Calculated properties

## Pd3AuIn5Sn3 intermetallic [Cm]
DFT-PBEsol results
formation energy: -0.39 eV per atom

## In2Al2SbAs3 [P3m1]
vdW-DF-C09 results
volume: 27.7 Å³ per atom

## ordered Zn0.8Hg0.2Se0.2Te0.8 [P1], under biaxial strain of +0.8% in the (001) plane
vdW-DF-cx results
hole mass (harmonic mean over directions): 0.154 m_e

## TaNiPt intermetallic [C2/m], at 1.5 GPa
TM results
remark: doubtful: the average over energy may be far from the value at the Fermi level itself, and can even change the other way
density of states within about 0.4 eV of the Fermi level: 0.464 states/eV per atom

## scandium bismuth telluride (ScBiTe) [P4/nmm]
hybrid DFT (HSE06) results
elastic constant C44: 17.87 GPa
Poisson's ratio (Hill average): 0.309
longitudinal speed of sound in a polycrystal: 3.618 km/s
transverse speed of sound in a polycrystal: 1.900 km/s
elastic Debye temperature: 210.9 K

## ordered Sn0.5Ge0.125Si0.375 [Cm], under biaxial strain of -0.8% in the (001) plane
DFT (r2SCAN) results
lattice constant a: 14.04 Å
lattice constant b: 4.225 Å
lattice constant c: 7.441 Å
density: 4.822 g/cm³
mean distance to the nearest neighbour: 2.494 Å
shortest distance from Si to its first shell of neighbours: 2.347 Å

## Zn3SSeTe [Imm2]
vdW-DF results
computed smallest direct gap: 1.378 eV

## strontium zirconium tin oxide (Sr2ZrSnO6) [Pmm2]
DFT-PBEsol results
formation energy: -2.85 eV per atom

## yttrium iron boride (YFeB) [P4/nmm], under biaxial strain of +1% in the (001) plane
DFT-PBEsol results
lattice constant a: 3.561 Å
lattice constant c: 7.444 Å
density: 5.474 g/cm³
mean distance to the nearest neighbour: 2.285 Å
shortest distance from Y to its first shell of neighbours: 2.828 Å
longest distance from Y to its first shell of neighbours: 2.852 Å

## MgAg2ZrSe4 [I-4], +1.2% biaxial strain in the (001) plane
M06-SX results
mean electron effective mass: 0.66 electron masses

## cadmium tin telluride (Cd4SnTe5) [R-3m]
hybrid DFT (HSE06) results
computed band gap: 0.00 eV

## Y4Pt3Ga intermetallic [Pmm2], biaxially strained by +2% in the (001) plane, cell otherwise fixed
hybrid DFT (HSE06) results
density of states within about 0.2 eV of the Fermi level: 0.576 states/eV per atom
energy relative to the unstrained cell: 11.18 meV/atom
mean in-plane stress, positive in tension: 3.725 GPa

## AlGaSSe2 [P4_3]
SG4 results
mean electron effective mass: 0.26 electron masses

## C2Cl4N3P [Cmcm], at 2 GPa
r²SCAN+rVV10 results
hole mass (harmonic mean over directions): 1.498 m_e

## Sn3S2Se2Te2 [P3m1]
rev-vdW-DF2 results
volume: 26.9 Å³ per atom

## ordered In0.2Ga0.8P0.2As0.8 [R3m], at 4 GPa
hybrid DFT (HSE06) results
computed band gap: 1.22 eV